First-principles data

We ran r2SCAN+rVV10 on InAsTe3 [P3m1] and found that its energy of formation is -0.17 eV per atom.
When the (111) surface of CoOs2B2 [P4/mbm] is calculated with DFT-r2SCAN, the surface energy is 2.51 J/m².
When monoclinic Li₄Mn₂Si₃O₁₀(001) [C2/c, monoclinic] is calculated with r2SCAN+U, the surface energy is 0.51 J/m².
We ran DFT-r2SCAN on TiWC2 [R-3m] and found that its energy of formation is -0.50 eV per atom.
We ran DFT-r2SCAN on trigonal NiCuSb₂(101̄0) [P3̄m1, trigonal] (treated as non-magnetic) and found that its work function is 4.59 eV.
We ran DFT-r2SCAN on the (111) surface of Er2Co2Sn [Cmmm] and found that its work function is 3.96 eV.
We ran r2SCAN+rVV10 on a neutral Se vacancy in tetragonal Rb₄HfSe₄ [P4₂/nmc, tetragonal] and found that its change of the net moment by a vacancy is 0.00 μB.
We ran DFT-HSE06 on monoclinic LiLuCl₄ [P2/c, monoclinic] and found that its calculated least direct gap is 6.44 eV and its calculated band gap with spin-orbit coupling is 6.29 eV.
When Mg on the Y site in CaFe2O4-type SrY₂O₄ is calculated with the study of a defect (r2SCAN, against HSE06's band edges, with one trapped carrier's self-interaction removed), the defect's formation energy in mid-gap, under the growth that favours it is 0.33 eV.
We ran r2SCAN+U on NbV2O6 [P1] and found that its energy of formation is -2.64 eV per atom.
When Rb2CuF5 [Pnma] is calculated with DFT-r2SCAN, the volume is 15.8 Å³ per atom.
When orthorhombic TaNi₂TeSe [Pnma, orthorhombic] is calculated with r2SCAN+rVV10, the net moment is 0.00 μB per atom.
We ran DFT-r2SCAN on monoclinic Y₅Si₄(201̄) [P2₁/c, monoclinic] and found that its surface energy is 1.26 J/m².
When orthorhombic CsNd₂CuSe₄ [Cmcm, orthorhombic] is calculated with DFT-r2SCAN, the shear modulus is 25 GPa and the Young's modulus is 63 GPa.
When tetragonal Ti₁₅WO₃₂ [P4̄m2, tetragonal] is calculated with r2SCANh (remark: the magnetic order is undecided), the net moment is 0.03 μB per atom.
When monoclinic PdGeTe₄ [P2/m, monoclinic] is calculated with r2SCAN+rVV10, the exfoliation energy is 34.1 meV/Å² and the exfoliation energy without the dispersion term is 15.88 meV/Å².
We ran DFT-r2SCAN on tetragonal DyCuAl₃ [I4mm, tetragonal] and found that its energy of formation is -0.49 eV per atom.
We ran r2SCAN+U on CoSn(PO4)2 [P21/m] and found that its density is 4.28 g/cm³ and its energy above competing phases is 34 meV/atom.
We ran r2SCAN+rVV10 on orthorhombic NaTlS₃ [Cmc2₁, orthorhombic] and found that its calculated band gap is 1.10 eV.
We ran DFT-r2SCAN on orthorhombic NaNb₈O₁₄ [Pbam, orthorhombic] (remark: the magnetic order is undecided) and found that its net moment is 0.04 μB per atom.
We ran r2SCAN+rVV10 on trigonal Pt₃Bi₄Se₂ [P31m, trigonal] and found that its volume is 24.5 Å³ per atom.
When tetragonal Y₅Sb₄S [I4/m, tetragonal] is calculated with DFT-r2SCAN, the elongation of the equilibrium shape is 1, the flatness of the equilibrium shape is 1.03, the mean surface energy of the equilibrium shape is 0.56 J/m², the formation energy of a 5 nm particle is -1.404 eV per atom and the sphericity of the equilibrium shape is 0.81.
We ran DFT-HSE06 on orthorhombic Al₂CS [Pna2₁, orthorhombic] and found that its calculated band gap is 3.65 eV.
When tetragonal Ti₂CuSb₃ [P4̄m2, tetragonal] is calculated with DFT-r2SCAN, the shear modulus is 54 GPa and the Young's modulus is 137 GPa.
We ran DFT-HSE06 on tetragonal CuHg₂AlS₄ [I4̄, tetragonal] and found that its calculated band gap is 1.38 eV.
We ran DFT-r2SCAN on hexagonal Hf₂CdN(101̄2) [P6₃/mmc, hexagonal] and found that its surface energy is 1.81 J/m².
We ran DFT-r2SCAN on orthorhombic CoPd₂ [Immm, orthorhombic] and found that its bulk modulus is 174 GPa.
We ran DFT-r2SCAN on monoclinic Na₂SnSe₃ [P2₁/c, monoclinic] and found that its volume is 28.3 Å³ per atom.
We ran a fit to the RPA's screening (on r2SCAN's bands) on perovskite BiInO₃ [Pna2₁, orthorhombic] and found that its inverse range of the screening is 1.36 Å⁻¹.
We ran r2SCAN+U on triclinic Fe₉O₁₀ [P1̄, triclinic] (face: (2 -2 1)) and found that its overpotential of oxygen evolution is 0.79 V, its free energy of the step from OH to O is 2.02 eV and its free energy of adsorbed OH is 0.49 eV.
We ran DFT-r2SCAN on Zr5Pb3B [P63/mcm] and found that its calculated band gap is 0.00 eV.
When the (01-12) surface of CaHgO2 [R-3m] is calculated with r2SCAN+rVV10, the ionization potential is 6.36 eV.